Simulation summary

An H atom (of a hydroxyl; nearest O at 1.019 and 1.59 Å; its O has Ga at 1.83 Å (which has 4 O), Ga at 1.93 Å (5 O)) at interstitial H (charge -1; as a hydroxyl; nearest metals Ga at 2.2 Å, Ga at 2.7 Å, Ga at 3.0 Å, Ga at 3.2 Å and Ga at 3.3 Å) in non-crystalline Ga2O3 was studied in r²SCAN (remark: such values missed their lab check, which had only other elements; a learned potential made the glass; metals trap two of the electrons, and in HSE06 such forms are almost never as stable as charge +1; includes a lasting rearrangement of the glass), where its ²H C_Q equals 0.165 MHz and its asymmetry parameter η of the electric field gradient tensor equals 0.11.

An H atom (of a hydroxyl; nearest O at 0.977 and 2.16 Å; its O has In at 2.20 Å (which has 5 O), Zn at 2.27 Å (4 O), In at 2.49 Å (6 O)) at interstitial H (charge +1; as a hydroxyl; nearest metals Zn at 2.6 Å, In at 2.6 Å, In at 2.6 Å, Zn at 3.0 Å and Ga at 3.0 Å) in amorphous 2:1:1 indium-gallium-zinc oxide was studied in LAK on r2SCAN geometries (remark: such values missed their lab check, which had only other elements; a learned potential made the glass), where its ²H C_Q equals 0.267 MHz and its asymmetry parameter η of the electric field gradient tensor equals 0.08.

An H atom (neighbours In at 1.83 Å (which has 5 O), In at 1.96 Å (5 O); nearest O at 2.52 and 2.53 Å) at an O vacancy holding one H (charge -1; as H on metal; the missing O was bonded to 3 In; nearest metals In at 1.4 Å, In at 1.9 Å, In at 2.3 Å, In at 3.1 Å and In at 3.8 Å) in non-crystalline In2O3 was studied in HSE06 on r2SCAN geometries (remark: such values missed their lab check, which had only other elements; a learned potential made the glass; metals trap two of the electrons, and in HSE06 such forms are almost never as stable as charge +1), where its ²H C_Q equals 0.065 MHz and its asymmetry parameter η of the electric field gradient tensor equals 0.23.

Within LAK on r2SCAN geometries, an H atom (neighbours Zn at 1.82 Å (which has 5 O), In at 1.93 Å (4 O); nearest O at 2.48 and 2.50 Å) at interstitial H (charge -1; as H on metal; nearest metals Zn at 1.8 Å, In at 1.9 Å, Zn at 2.9 Å, Ga at 3.0 Å and Zn at 3.2 Å) in amorphous 1:1:2 indium-gallium-zinc oxide (remark: such values missed their lab check, which had only other elements; a learned potential made the glass; usually not the lowest form at this charge) is found to have a ²H C_Q of 0.033 MHz and an asymmetry parameter η of the electric field gradient tensor of 0.68.

Within LAK on r2SCAN geometries, an H atom (neighbours Ga at 1.60 Å (which has 3 O), Zn at 2.00 Å (3 O), In at 2.40 Å (4 O); nearest O at 2.65 and 2.66 Å) at an O vacancy holding one H (charge +1; as H on metal; the missing O was bonded to 1 In, 1 Ga and 1 Zn; nearest metals Ga at 1.7 Å, Zn at 2.1 Å, In at 2.3 Å, Zn at 2.8 Å and Zn at 3.0 Å) in non-crystalline InGaZnO4 (remark: such values missed their lab check, which had only other elements; a learned potential made the glass) is found to have a ²H C_Q of 0.074 MHz and an asymmetry parameter η of the electric field gradient tensor of 0.24.

Within r²SCAN, an H atom (neighbours Ga at 1.55 Å (which has 4 O); nearest O at 2.44 and 2.47 Å) at an O vacancy holding two H (charge +2; as one H on metal and a hydroxyl; the missing O was bonded to 3 Ga; nearest metals Ga at 2.0 Å, Ga at 2.2 Å, Ga at 2.6 Å, Ga at 3.2 Å and Ga at 3.4 Å) in amorphous In-Ga oxide (In:Ga = 1:5) (remark: such values missed their lab check, which had only other elements; a learned potential made the glass) is found to have a ²H C_Q of 0.081 MHz and an asymmetry parameter η of the electric field gradient tensor of 0.10.

Within HSE06 on r2SCAN geometries, an H atom (neighbours Zn at 1.76 Å (which has 5 O), In at 1.83 Å (5 O); nearest O at 2.23 and 2.40 Å) at interstitial H (charge -1; as H on metal; nearest metals Zn at 1.8 Å, In at 1.8 Å, Ga at 2.5 Å, Ga at 3.1 Å and In at 3.2 Å) in amorphous 2:2:1 indium-gallium-zinc oxide (remark: such values missed their lab check, which had only other elements; a learned potential made the glass; usually not the lowest form at this charge) is found to have a ²H C_Q of 0.053 MHz and an asymmetry parameter η of the electric field gradient tensor of 0.61.

An H atom (of a hydroxyl; nearest O at 0.970 and 2.25 Å; its O has Zn at 1.98 Å (which has 4 O), In at 2.13 Å (5 O)) at an O vacancy holding two H (charge +2; as one H on metal and a hydroxyl; the missing O was bonded to 1 Ga and 3 Zn; nearest metals Ga at 1.8 Å, Zn at 2.1 Å, Zn at 2.3 Å, Zn at 2.8 Å and Zn at 3.3 Å) in amorphous 1:3:6 indium-gallium-zinc oxide was studied in HSE06 on r2SCAN geometries (remark: such values missed their lab check, which had only other elements; a learned potential made the glass; the structure isn't a minimum in HSE06), where its ²H C_Q equals 0.286 MHz and its asymmetry parameter η of the electric field gradient tensor equals 0.09.